monoclinic HfO2, Si_Hf–Si_Hf / hybrid DFT (HSE06) (remark: some electrons of Si_Hf–Si_Hf(-4) may be the host's own; Si_Hf–Si_Hf(-4) may not be converged; shallow levels aren't counted) / lower limit of the stable charge-state range: -4 e
alpha-quartz SiO2, C_Si–v_Si / hybrid DFT (HSE06) (remark: C_Si–v_Si(-4) may not be converged; C_Si–v_Si can rearrange into a lower defect; shallow levels aren't counted) / lower limit of the stable charge-state range: -4 e
4H-SiC, Si_C–N_i / hybrid DFT (HSE06) (remark: Si_C–N_i can rearrange into a lower defect; shallow levels aren't counted) / lower limit of the stable charge-state range: -1 e
ZnO, F_O–N_O / hybrid DFT (HSE06) (remark: shallow levels aren't counted) / lower limit of the stable charge-state range: 0 e
rutile GeO2 in P42/mnm, No. 136, Si_Ge–v_Ge / hybrid DFT (HSE06) (remark: Si_Ge–v_Ge(-4) may not be converged; Si_Ge–v_Ge can rearrange into a lower defect; shallow levels aren't counted) / lower limit of the stable charge-state range: -4 e
rutile SnO2 in P42/mnm, No. 136, N_O–Ta_Sn / hybrid DFT (HSE06) (remark: shallow levels aren't counted) / lower limit of the stable charge-state range: 0 e
beta-Ga2O3, Be_Ga–C_O / hybrid DFT (HSE06) (remark: shallow levels aren't counted) / lower limit of the stable charge-state range: -2 e
C in Fd-3m, No. 227, P_C–C_i / hybrid DFT (HSE06) (remark: the host may rearrange around P_C–C_i(-1); shallow levels aren't counted) / lower limit of the stable charge-state range: -1 e
cuprite Cu2O, Cl_O–Zn_Cu / hybrid DFT (HSE06) (remark: the host may rearrange around Cl_O–Zn_Cu(-2); shallow levels aren't counted) / lower limit of the stable charge-state range: -2 e
CdTe, As_Te–v_Cd / hybrid DFT (HSE06) (remark: As_Te–v_Cd can rearrange into a lower defect; shallow levels aren't counted) / lower limit of the stable charge-state range: -2 e
cubic Sc2O3 in Ia-3, No. 206, Si_Sc–Si_Sc / hybrid DFT (HSE06) (remark: some electrons of Si_Sc–Si_Sc(-4) may be the host's own; shallow levels aren't counted) / lower limit of the stable charge-state range: -4 e
Si, Bi_Si–C_i / hybrid DFT (HSE06) (remark: the host may rearrange around Bi_Si–C_i(-1); shallow levels aren't counted) / lower limit of the stable charge-state range: -1 e